r2SCAN+rVV10//rev-vdW-DF2 predicts that bond scission in CH$_{3}$OH* to give CH$_{3}$* and OH* on Ru(0001) with a pre-existing CH$_{2}$CHCHCH$_{2}$ adlayer of density 2.0 nm⁻² (periodic surface cell of 1.02 square nanometres) (remark: not checked against measurements) has a reaction energy for separately adsorbed reactants and products of -1.01 eV.
rev-vdW-DF2 predicts that the dissociation of adsorbed MoOCl$_{3}$ into adsorbed MoOCl$_{2}$ and Cl on O-precovered Mo(110) (10.7 O atoms per nm²) (periodic surface cell of 1.12 square nanometres) (remark: this method missed its lab check on clean surfaces' barriers; the layer has a lower arrangement that the search missed; the layer rearranges into a higher form than its reference, and a lower one may exist) has a transition-state level on the energy profile, with the gas-phase reactant as zero of -2.78 eV and a TS energy shift, covered minus clean surface, gas-referenced of 2.38 eV.
rev-vdW-DF2//r2SCAN+rVV10 gives the reaction O-MoCl4* + H2O2 → O-MoCl3(OOH)* + HCl (co-reactant's ligand exchange; following O-H* + MoCl5 → O-MoCl4* + HCl; the grafted Mo is bonded to one O of the surface) on hydroxylated α-cristobalite SiO$_{2}$(101) with 4.9 single silanols per nm² (1.63 nm² simulation cell) (remark: not checked against measurements) an E$_{ads}$ before reaction (negative = bound) of -1.00 eV and an overall reaction energy at the best site found, separated reactants to separated products of -0.37 eV.
BEEF-vdW on rev-vdW-DF2 geometries predicts that an ordered monolayer of the carboxylic acid C12H22O2 (R-COOH → RCOO* + ½ H2, R = undec-10-enyl) on bare Ta(110) substrate (remark: not checked against measurements; a small difference, which magnifies errors; at one density or more, a carboxylate has bent over, and binds through its carbon too) has a ΔE$_{rxn}$ per additional molecule for a coverage change from 3.72 to 4.35 nm⁻² (exothermic if negative) of -3.0 eV and a ΔE$_{rxn}$ per additional molecule for a coverage change from 4.35 to 5.21 nm⁻² (exothermic if negative) of -1.2 eV.
collision-limit rate theory on ωB97M-V//ωB97X-D3(BJ) predicts that the gas-phase ligand-exchange reaction TaH$_{3}$(CH$_{3}$O)$_{2}$ + BH$_{3}$ → TaH$_{4}$(CH$_{3}$O) + BH$_{2}$OCH$_{3}$ (remark: not checked against measurements; no saddle was found, and the real rate may be far lower; the pair may be trapped as a complex) has an upper bound on log10(k$_{∞}$/cm³ molecule⁻¹ s⁻¹) at 100 °C of -15.9, an upper bound on log10(k$_{∞}$/cm³ molecule⁻¹ s⁻¹) at 200 °C of -14.2, an upper bound on log10(k$_{∞}$/cm³ molecule⁻¹ s⁻¹) at 300 °C of -13.1 and an upper bound on log10(k$_{∞}$/cm³ molecule⁻¹ s⁻¹) at 400 °C of -12.3.
DD-r2SCAN gives a Pb$_{Al}$ center in alpha-Al$_{2}$O$_{3}$ (energetically preferred configuration in each charge state) (remark: the supercell may bias an open shell's anisotropy; not checked against measurements) a dE_f/dε for biaxial strain in the (001) plane, tension positive, q = 0 of -507 meV/% and a ∂E$_{form}$/∂ε for [100] uniaxial loading with free lateral relaxation, tensile strain positive, charge 0 of -179 meV/%.
r2SCAN ΔSCF on HSE06 geometries predicts that a Si atom (bonded to 4 N at 1.66 to 1.76 Å; 3.4 Å from the defect's centre; 3.3 Å into the amorphous Si3N4 from the interface at the N face (000-1) of GaN) at an N vacancy (charge -1; 4.0 Å into the amorphous Si3N4 from the interface at the N face (000-1) of GaN) in a stack of Si3N4 on the polar faces of GaN (remark: atoms' shifts narrowly missed their lab check; one small model of the interface; a bond of the stack has broken; the frozen core made Si's shifts 12% too large in test molecules) has a Si 2p chemical shift from the average binding energy in the bulk-like region of the amorphous Si$_{3}$N$_{4}$ in the absence of the defect of -0.97 eV.
r2SCAN+rVV10 gives the reaction CH4(g) → CH3* + H* (dissociative adsorption; CH3 goes to the In rest atom and H to the In adatom) at an adatom and the nearest rest atom (bare In and bare In) on clean InN(0001)-(2×2) with In adatoms (1.30 nm² simulation cell) (remark: this method missed its lab check on barriers; its electronic state is in doubt; the path was followed in a higher electronic state; the surface has already gained unpaired spins) a barrier height referenced to the adsorbed state of 1.75 eV and an overall energy barrier (largest rise from any state to a later one) of 1.75 eV.
LAK on r2SCAN geometries gives an O atom (bonded to 3 In; to 4 In without the defect; 3.34 Å from the defect) at an O vacancy with one H 2.6 Å away (charge -1; as H on metal; the missing O was bonded to 4 In; the metals nearest to the vacant site are In at 1.8 Å, In at 2.1 Å, In at 2.3 Å, In at 3.0 Å and In at 3.9 Å) in glassy In$_{2}$O$_{3}$ (remark: such values missed their lab check; a learned potential made the glass; it may ionize in a larger cell; metals trap two of the electrons, and in HSE06 such forms are almost never as stable as charge +1) a ¹⁷O NMR quadrupolar coupling parameter C_Q of -1.92 MHz.
PBEsol ΔSCF on r2SCAN+rVV10 geometries gives a B atom (bonded to 3 C, and to O of the surface) of intact adsorbed BMe3 on hydroxylated monoclinic HfO$_{2}$($\bar{1}$11) surface (2.3 terminal OH/nm², 2.3 bridging OH/nm²) (at a coverage of 0.76/nm²) (remark: its lab check passed, but had no case like this) a B 1s binding energy (referenced to the vacuum level of the adsorbate-free surface, calibrated to one measured line) of 193.76 eV.
harmonic transition-state theory on RPBE//rev-vdW-DF2 predicts that the reaction Ni(CH2CHCH2)(Cp)* → Ni(Cp)* + CH2CHCH2* on Ni/Si-terminated NiSi(111) precovered with 3.5 CH3 per nm² (periodic surface cell of 1.16 square nanometres) (remark: the layer rearranges into a higher form than its reference, and a lower one may exist; DFT didn't follow the whole path; may be too fast, as any rise to the separated fragments isn't counted) has a log10(s$_{r}$) at 300 °C, with s$_{r}$ the reactive sticking coefficient without blocking by the layer of -15.8.
r2SCAN gives C on O's site with added H near the interface of amorphous SiO2 on β-Ga2O3(-201) (3.2 Å into the β-Ga2O3 from interface 1) (remark: one site in one model; not checked against measurements) a dissociation energy for release of a free H atom, defect charge q = +1 in both initial and final states of 3.58 eV and a dissociation energy for release of a free H atom, defect charge q = 0 in both initial and final states of 3.53 eV.
RPBE//r2SCAN+rVV10 gives the etch step HBr(g) → Br (on 2 Zn) + H (on 1 O), with the surface's O-Zn formed, and F-Zn and O-Zn parted (HBr splitting its H-Br bond, starting over Zn and O) on fluorinated ZnO(10$\bar{1}$0) (wurtzite) with an F coverage of 11.9 nm⁻² (lateral cell size: 1.34 nm²) (remark: not checked against measurements; the surface is metastable, as it has a lower form) an adsorption energy E$_{ads}$ before reaction (negative = exothermic) of 0.23 eV and a ΔE$_{rxn}$ from isolated reactants to product of -0.59 eV.
rev-vdW-DF2 gives the reaction Rh(C2H4)2(Cp)* + O* → Rh(cyclo[CCHCHCHCH])(C2H4)2* + OH* on Rh(100) (remark: this method missed its lab check; an adsorbate's ring lies on the surface, and has nearly left its metal) a ΔE‡ from the separately adsorbed reactants of 1.07 eV.
rev-vdW-DF2 gives the decomposition of Al(C$_{2}$H$_{5}$)$_{3}$* to Al(C$_{2}$H$_{5}$)$_{2}$* + C$_{2}$H$_{5}$* on acac-covered Al/Ni-terminated NiAl(110) at 1.2 acac/nm² (1.64 nm² cell, acac: acetylacetonate) (remark: this method missed its lab check on clean surfaces' barriers; the clean surface's cell may differ in width) a TS energy shift, covered minus clean surface, gas-referenced of 0.02 eV.
optB88-vdW//rev-vdW-DF2 gives the C$_{2}$H$_{5}$* + O* → CH$_{3}$CH* + OH* step on the (100) surface of Ir (remark: the same calculation in rev-vdW-DF2 missed its lab check) a ΔE‡ from the separately adsorbed reactants of 0.73 eV.